Al2N4SiZn (P21, no. 4) by Boltzmann equation in r²SCAN -> share of the lattice thermal conductivity that is tunnelling between modes at 300 K by the Boltzmann equation in r2SCAN 0.76 %, ratio of the best direction's lattice thermal conductivity to the worst's at 300 K by the Boltzmann equation in r2SCAN 1.38, lattice thermal conductivity in its worst direction at 300 K by the Boltzmann equation in r2SCAN 46.74 W/(m K), mean width of the phonons, as a share of their frequency, at 300 K by the Boltzmann equation in r2SCAN 0.42 %, mean lattice thermal conductivity at 300 K by the Boltzmann equation in r2SCAN 56.60 W/(m K), mean lattice thermal conductivity in r2SCAN at 300 K in grains of 20 nm 6.7 W/(m K)
BCu2GaS4 (I-4, no. 82) by Boltzmann equation in r²SCAN -> share of the lattice thermal conductivity that is tunnelling between modes at 300 K by the Boltzmann equation in r2SCAN 1.73 %, ratio of the best direction's lattice thermal conductivity to the worst's at 300 K by the Boltzmann equation in r2SCAN 1.06, lattice thermal conductivity in its worst direction at 300 K by the Boltzmann equation in r2SCAN 6.73 W/(m K), mean width of the phonons, as a share of their frequency, in r2SCAN at 300 K 1.9 %, mean lattice thermal conductivity in r2SCAN at 300 K 6.87 W/(m K)
Bi2Cs5PSn (Pnma, no. 62) by Boltzmann equation in r²SCAN+rVV10 -> share of the lattice thermal conductivity that is tunnelling between modes at 300 K by the Boltzmann equation in r2SCAN 52.22 %, ratio of the best direction's lattice thermal conductivity to the worst's at 300 K by the Boltzmann equation in r2SCAN 1.45, lattice thermal conductivity in its worst direction at 300 K by the Boltzmann equation in r2SCAN 0.16 W/(m K), mean width of the phonons, as a share of their frequency, at 300 K by the Boltzmann equation in r2SCAN 7.68 %, mean lattice thermal conductivity in r2SCAN with dispersion forces at 300 K 0.20 W/(m K)
Au3Cu3Se8Ta2 (R3m, no. 160) by Boltzmann equation in r²SCAN -> share of the lattice thermal conductivity that is tunnelling between modes at 300 K by the Boltzmann equation in r2SCAN 13.78 %, ratio of the best direction's lattice thermal conductivity to the worst's at 300 K by the Boltzmann equation in r2SCAN 2.04, lattice thermal conductivity in its worst direction at 300 K by the Boltzmann equation in r2SCAN 0.33 W/(m K), mean width of the phonons, as a share of their frequency, at 300 K by the Boltzmann equation in r2SCAN 4.70 %, mean lattice thermal conductivity at 300 K by the Boltzmann equation in r2SCAN 0.55 W/(m K)
AgBa4Ca2Hf8NdO24 (Pm, no. 6) by Boltzmann equation in r²SCAN -> share of the lattice thermal conductivity that is tunnelling between modes at 300 K by the Boltzmann equation in r2SCAN 43.99 %, ratio of the best direction's lattice thermal conductivity to the worst's at 300 K by the Boltzmann equation in r2SCAN 1.19, lattice thermal conductivity in its worst direction at 300 K by the Boltzmann equation in r2SCAN 1.52 W/(m K), mean width of the phonons, as a share of their frequency, in r2SCAN at 300 K 4.3 %, mean lattice thermal conductivity in r2SCAN at 300 K 1.7 W/(m K)
Al2MgTe4 (I-4, no. 82) by Boltzmann equation in r²SCAN+rVV10 -> share of the lattice thermal conductivity that is tunnelling between modes at 300 K by the Boltzmann equation in r2SCAN 1.00 %, ratio of the lattice thermal conductivity in r2SCAN with dispersion forces at 300 K in the best direction to that in the worst 1.3, lattice thermal conductivity in r2SCAN with dispersion forces at 300 K in the worst direction 4.62 W/(m K), mean width of the phonons, as a share of their frequency, in r2SCAN with dispersion forces at 300 K 0.7 %, mean lattice thermal conductivity at 300 K by the Boltzmann equation in r2SCAN 5.11 W/(m K)
LaO6SbTi (P312, no. 149) by Boltzmann equation in r²SCAN -> share of the lattice thermal conductivity that is tunnelling between modes at 300 K by the Boltzmann equation in r2SCAN 4.89 %, ratio of the best direction's lattice thermal conductivity to the worst's at 300 K by the Boltzmann equation in r2SCAN 1.24, lattice thermal conductivity in its worst direction at 300 K by the Boltzmann equation in r2SCAN 4.29 W/(m K), mean width of the phonons, as a share of their frequency, at 300 K by the Boltzmann equation in r2SCAN 2.02 %, mean lattice thermal conductivity at 300 K by the Boltzmann equation in r2SCAN 4.97 W/(m K), mean lattice thermal conductivity in r2SCAN at 300 K in grains of 20 nm 2.7 W/(m K)
HfTi3O8 (P-1) by Boltzmann equation in r²SCAN -> share of the lattice thermal conductivity that is tunnelling between modes at 300 K by the Boltzmann equation in r2SCAN 22.66 %, ratio of the best direction's lattice thermal conductivity to the worst's at 300 K by the Boltzmann equation in r2SCAN 1.21, lattice thermal conductivity in its worst direction at 300 K by the Boltzmann equation in r2SCAN 3.46 W/(m K), mean width of the phonons, as a share of their frequency, at 300 K by the Boltzmann equation in r2SCAN 3.06 %, mean lattice thermal conductivity at 300 K by the Boltzmann equation in r2SCAN 3.92 W/(m K), mean lattice thermal conductivity in r2SCAN at 300 K in grains of 20 nm 2.6 W/(m K)
ScInO3 (R-3) by Boltzmann equation in r²SCAN -> share of the lattice thermal conductivity that is tunnelling between modes at 300 K by the Boltzmann equation in r2SCAN 2.94 %, ratio of the best direction's lattice thermal conductivity to the worst's at 300 K by the Boltzmann equation in r2SCAN 1.04, lattice thermal conductivity in its worst direction at 300 K by the Boltzmann equation in r2SCAN 11.16 W/(m K), mean width of the phonons, as a share of their frequency, at 300 K by the Boltzmann equation in r2SCAN 1.71 %, mean lattice thermal conductivity at 300 K by the Boltzmann equation in r2SCAN 11.43 W/(m K)
Ca2Mg2NaO12V3 (I41/acd, no. 142) by Boltzmann equation in r²SCAN -> share of the lattice thermal conductivity that is tunnelling between modes at 300 K by the Boltzmann equation in r2SCAN 27.65 %, ratio of the best direction's lattice thermal conductivity to the worst's at 300 K by the Boltzmann equation in r2SCAN 1.04, lattice thermal conductivity in its worst direction at 300 K by the Boltzmann equation in r2SCAN 3.25 W/(m K), mean width of the phonons, as a share of their frequency, at 300 K by the Boltzmann equation in r2SCAN 2.00 %, mean lattice thermal conductivity in r2SCAN at 300 K 3.33 W/(m K)
Ag2In2STe3 (C2, no. 5) by Boltzmann equation in r²SCAN+rVV10 -> share of the lattice thermal conductivity that is tunnelling between modes at 300 K by the Boltzmann equation in r2SCAN 10.36 %, ratio of the best direction's lattice thermal conductivity to the worst's at 300 K by the Boltzmann equation in r2SCAN 1.30, lattice thermal conductivity in its worst direction at 300 K by the Boltzmann equation in r2SCAN 0.72 W/(m K), mean width of the phonons, as a share of their frequency, at 300 K by the Boltzmann equation in r2SCAN 5.68 %, mean lattice thermal conductivity at 300 K by the Boltzmann equation in r2SCAN 0.85 W/(m K)
Al2Si4O10(O2) (P-1) by Boltzmann equation in r²SCAN+rVV10 -> share of the lattice thermal conductivity that is tunnelling between modes at 300 K by the Boltzmann equation in r2SCAN 2.30 %, ratio of the lattice thermal conductivity in r2SCAN with dispersion forces at 300 K in the best direction to that in the worst 12.6, lattice thermal conductivity in its worst direction at 300 K by the Boltzmann equation in r2SCAN 2.45 W/(m K), mean width of the phonons, as a share of their frequency, in r2SCAN with dispersion forces at 300 K 1.0 %, mean lattice thermal conductivity at 300 K by the Boltzmann equation in r2SCAN 19.74 W/(m K)
4H-Ge by Boltzmann equation in r²SCAN -> share of the lattice thermal conductivity that is tunnelling between modes at 300 K by the Boltzmann equation in r2SCAN 0.44 %, ratio of the best direction's lattice thermal conductivity to the worst's at 300 K by the Boltzmann equation in r2SCAN 1.19, lattice thermal conductivity in its worst direction at 300 K by the Boltzmann equation in r2SCAN 38.93 W/(m K), mean width of the phonons, as a share of their frequency, at 300 K by the Boltzmann equation in r2SCAN 0.43 %, mean lattice thermal conductivity in r2SCAN at 300 K 43.92 W/(m K); vs experiment: Ge (Fd-3m): thermal conductivity = 59.9 W/(m K) (near room temperature)
O4SbSc (P21/c, no. 14) by Boltzmann equation in r²SCAN -> share of the lattice thermal conductivity that is tunnelling between modes at 300 K by the Boltzmann equation in r2SCAN 1.51 %, ratio of the best direction's lattice thermal conductivity to the worst's at 300 K by the Boltzmann equation in r2SCAN 1.20, lattice thermal conductivity in its worst direction at 300 K by the Boltzmann equation in r2SCAN 20.43 W/(m K), mean width of the phonons, as a share of their frequency, at 300 K by the Boltzmann equation in r2SCAN 1.06 %, mean lattice thermal conductivity in r2SCAN at 300 K 21.8 W/(m K)
ordered W0.75Mo0.25Se2 (P-6m2, no. 187) by Boltzmann equation in r²SCAN+rVV10 -> share of the lattice thermal conductivity that is tunnelling between modes at 300 K by the Boltzmann equation in r2SCAN 0.00 %, ratio of the best direction's lattice thermal conductivity to the worst's at 300 K by the Boltzmann equation in r2SCAN 38.61, lattice thermal conductivity in its worst direction at 300 K by the Boltzmann equation in r2SCAN 1.40 W/(m K), mean width of the phonons, as a share of their frequency, at 300 K by the Boltzmann equation in r2SCAN 0.20 %, mean lattice thermal conductivity at 300 K by the Boltzmann equation in r2SCAN 36.39 W/(m K)
tetragonal PbTiO3 (P4mm) by Boltzmann equation in r²SCAN -> share of the lattice thermal conductivity that is tunnelling between modes at 300 K by the Boltzmann equation in r2SCAN 6.50 %, ratio of the best direction's lattice thermal conductivity to the worst's at 300 K by the Boltzmann equation in r2SCAN 1.81, lattice thermal conductivity in its worst direction at 300 K by the Boltzmann equation in r2SCAN 3.69 W/(m K), mean width of the phonons, as a share of their frequency, at 300 K by the Boltzmann equation in r2SCAN 3.49 %, mean lattice thermal conductivity in r2SCAN at 300 K 5.7 W/(m K); vs experiment: thermal conductivity = 2 W/(m K) (single crystal)
ordered Mg0.8Cd0.2S (I-4m2, no. 119) by Boltzmann equation in r²SCAN -> share of the lattice thermal conductivity that is tunnelling between modes at 300 K by the Boltzmann equation in r2SCAN 1.13 %, ratio of the best direction's lattice thermal conductivity to the worst's at 300 K by the Boltzmann equation in r2SCAN 2.53, lattice thermal conductivity in r2SCAN at 300 K in the worst direction 6.00 W/(m K), mean width of the phonons, as a share of their frequency, at 300 K by the Boltzmann equation in r2SCAN 0.91 %, mean lattice thermal conductivity at 300 K by the Boltzmann equation in r2SCAN 12.03 W/(m K)
ordered Mg0.75Cd0.25Po (I-42m, no. 121) by Boltzmann equation in r²SCAN+rVV10 -> share of the lattice thermal conductivity that is tunnelling between modes at 300 K by the Boltzmann equation in r2SCAN 2.83 %, ratio of the best direction's lattice thermal conductivity to the worst's at 300 K by the Boltzmann equation in r2SCAN 1.01, lattice thermal conductivity in its worst direction at 300 K by the Boltzmann equation in r2SCAN 2.99 W/(m K), mean width of the phonons, as a share of their frequency, in r2SCAN with dispersion forces at 300 K 2.0 %, mean lattice thermal conductivity at 300 K by the Boltzmann equation in r2SCAN 3.01 W/(m K)
CuLi2Sb (P63/mmc, no. 194) by Boltzmann equation in r²SCAN -> share of the lattice thermal conductivity that is tunnelling between modes at 300 K by the Boltzmann equation in r2SCAN 2.52 %, mean width of the phonons, as a share of their frequency, in r2SCAN at 300 K 3.5 %
LiAlSi (F-43m) by Boltzmann equation in r²SCAN -> share of the lattice thermal conductivity that is tunnelling between modes at 300 K by the Boltzmann equation in r2SCAN 1.00 %, ratio of the best direction's lattice thermal conductivity to the worst's at 300 K by the Boltzmann equation in r2SCAN 1.00, lattice thermal conductivity in its worst direction at 300 K by the Boltzmann equation in r2SCAN 20.19 W/(m K), mean width of the phonons, as a share of their frequency, at 300 K by the Boltzmann equation in r2SCAN 0.70 %, mean lattice thermal conductivity in r2SCAN at 300 K 20.19 W/(m K)
Sn5O6 (P21/c) by Boltzmann equation in r²SCAN+rVV10 -> share of the lattice thermal conductivity that is tunnelling between modes at 300 K by the Boltzmann equation in r2SCAN 4.51 %, ratio of the best direction's lattice thermal conductivity to the worst's at 300 K by the Boltzmann equation in r2SCAN 4.24, lattice thermal conductivity in r2SCAN with dispersion forces at 300 K in the worst direction 1.51 W/(m K), mean width of the phonons, as a share of their frequency, in r2SCAN with dispersion forces at 300 K 1.5 %, mean lattice thermal conductivity at 300 K by the Boltzmann equation in r2SCAN 4.24 W/(m K)
O8Pt2SnZn2 (Cmc21, no. 36) by Boltzmann equation in r²SCAN -> share of the lattice thermal conductivity that is tunnelling between modes at 300 K by the Boltzmann equation in r2SCAN 3.01 %, ratio of the lattice thermal conductivity in r2SCAN at 300 K in the best direction to that in the worst 2.9, lattice thermal conductivity in r2SCAN at 300 K in the worst direction 5.20 W/(m K), mean width of the phonons, as a share of their frequency, in r2SCAN at 300 K 1.1 %, mean lattice thermal conductivity at 300 K by the Boltzmann equation in r2SCAN 10.68 W/(m K)
Cs4Mg3Br4Cl6 (I4/mmm) by Boltzmann equation in r²SCAN -> share of the lattice thermal conductivity that is tunnelling between modes at 300 K by the Boltzmann equation in r2SCAN 19.82 %, ratio of the best direction's lattice thermal conductivity to the worst's at 300 K by the Boltzmann equation in r2SCAN 2.87, lattice thermal conductivity in its worst direction at 300 K by the Boltzmann equation in r2SCAN 0.51 W/(m K), mean width of the phonons, as a share of their frequency, at 300 K by the Boltzmann equation in r2SCAN 6.20 %, mean lattice thermal conductivity in r2SCAN at 300 K 1.13 W/(m K)
Lu2O3 (Pbcn, no. 60) by Boltzmann equation in r²SCAN -> share of the lattice thermal conductivity that is tunnelling between modes at 300 K by the Boltzmann equation in r2SCAN 4.47 %, ratio of the best direction's lattice thermal conductivity to the worst's at 300 K by the Boltzmann equation in r2SCAN 1.12, lattice thermal conductivity in its worst direction at 300 K by the Boltzmann equation in r2SCAN 9.23 W/(m K), mean width of the phonons, as a share of their frequency, at 300 K by the Boltzmann equation in r2SCAN 1.99 %, mean lattice thermal conductivity in r2SCAN at 300 K 9.6 W/(m K); vs experiment: Lu2O3 (bixbyite, Ia-3): thermal conductivity = 12.5 W/(m K) (298 K)
BiNaSeTe (F-43m, no. 216) by Boltzmann equation in r²SCAN+rVV10 -> share of the lattice thermal conductivity that is tunnelling between modes at 300 K by the Boltzmann equation in r2SCAN 21.16 %, ratio of the best direction's lattice thermal conductivity to the worst's at 300 K by the Boltzmann equation in r2SCAN 1.00, lattice thermal conductivity in its worst direction at 300 K by the Boltzmann equation in r2SCAN 1.09 W/(m K), mean width of the phonons, as a share of their frequency, at 300 K by the Boltzmann equation in r2SCAN 4.83 %, mean lattice thermal conductivity at 300 K by the Boltzmann equation in r2SCAN 1.09 W/(m K)
AlNaSn5 (P21, no. 4) by Boltzmann equation in r²SCAN+rVV10 -> share of the lattice thermal conductivity that is tunnelling between modes at 300 K by the Boltzmann equation in r2SCAN 8.04 %, ratio of the best direction's lattice thermal conductivity to the worst's at 300 K by the Boltzmann equation in r2SCAN 1.21, lattice thermal conductivity in its worst direction at 300 K by the Boltzmann equation in r2SCAN 1.19 W/(m K), mean width of the phonons, as a share of their frequency, at 300 K by the Boltzmann equation in r2SCAN 4.48 %, mean lattice thermal conductivity at 300 K by the Boltzmann equation in r2SCAN 1.33 W/(m K)
HfO4Sn (P21212, no. 18) by Boltzmann equation in r²SCAN -> share of the lattice thermal conductivity that is tunnelling between modes at 300 K by the Boltzmann equation in r2SCAN 2.00 %, ratio of the best direction's lattice thermal conductivity to the worst's at 300 K by the Boltzmann equation in r2SCAN 1.68, lattice thermal conductivity in r2SCAN at 300 K in the worst direction 9.10 W/(m K), mean width of the phonons, as a share of their frequency, at 300 K by the Boltzmann equation in r2SCAN 1.11 %, mean lattice thermal conductivity at 300 K by the Boltzmann equation in r2SCAN 13.01 W/(m K)
LaMg2N4Nb (Pnma, no. 62) by Boltzmann equation in r²SCAN -> share of the lattice thermal conductivity that is tunnelling between modes at 300 K by the Boltzmann equation in r2SCAN 5.89 %, ratio of the best direction's lattice thermal conductivity to the worst's at 300 K by the Boltzmann equation in r2SCAN 2.42, lattice thermal conductivity in its worst direction at 300 K by the Boltzmann equation in r2SCAN 2.97 W/(m K), mean width of the phonons, as a share of their frequency, in r2SCAN at 300 K 1.5 %, mean lattice thermal conductivity at 300 K by the Boltzmann equation in r2SCAN 5.19 W/(m K)
BiLuO3 (R3c, no. 161) by Boltzmann equation in r²SCAN -> share of the lattice thermal conductivity that is tunnelling between modes at 300 K by the Boltzmann equation in r2SCAN 11.00 %, ratio of the best direction's lattice thermal conductivity to the worst's at 300 K by the Boltzmann equation in r2SCAN 1.01, lattice thermal conductivity in its worst direction at 300 K by the Boltzmann equation in r2SCAN 3.46 W/(m K), mean width of the phonons, as a share of their frequency, at 300 K by the Boltzmann equation in r2SCAN 4.10 %, mean lattice thermal conductivity in r2SCAN at 300 K 3.47 W/(m K)
GeTe2 (I-42d, no. 122) by Boltzmann equation in r²SCAN+rVV10 -> share of the lattice thermal conductivity that is tunnelling between modes at 300 K by the Boltzmann equation in r2SCAN 4.67 %, ratio of the best direction's lattice thermal conductivity to the worst's at 300 K by the Boltzmann equation in r2SCAN 1.69, lattice thermal conductivity in its worst direction at 300 K by the Boltzmann equation in r2SCAN 1.04 W/(m K), mean width of the phonons, as a share of their frequency, at 300 K by the Boltzmann equation in r2SCAN 1.59 %, mean lattice thermal conductivity at 300 K by the Boltzmann equation in r2SCAN 1.29 W/(m K), mean lattice thermal conductivity in r2SCAN with dispersion forces at 300 K in grains of 20 nm 0.740 W/(m K)
ordered Ge1.5Si0.5Te3 (R-3, no. 148) by Boltzmann equation in r²SCAN+rVV10 -> share of the lattice thermal conductivity that is tunnelling between modes at 300 K by the Boltzmann equation in r2SCAN 12.00 %, ratio of the best direction's lattice thermal conductivity to the worst's at 300 K by the Boltzmann equation in r2SCAN 1.90, lattice thermal conductivity in its worst direction at 300 K by the Boltzmann equation in r2SCAN 0.54 W/(m K), mean width of the phonons, as a share of their frequency, at 300 K by the Boltzmann equation in r2SCAN 1.40 %, mean lattice thermal conductivity at 300 K by the Boltzmann equation in r2SCAN 0.86 W/(m K)
GeInSe3 (P-31m, no. 162) by Boltzmann equation in r²SCAN+rVV10 -> share of the lattice thermal conductivity that is tunnelling between modes at 300 K by the Boltzmann equation in r2SCAN 4.00 %, ratio of the lattice thermal conductivity in r2SCAN with dispersion forces at 300 K in the best direction to that in the worst 3.6, mean width of the phonons, as a share of their frequency, in r2SCAN with dispersion forces at 300 K 1.9 %, mean lattice thermal conductivity at 300 K by the Boltzmann equation in r2SCAN 3.43 W/(m K)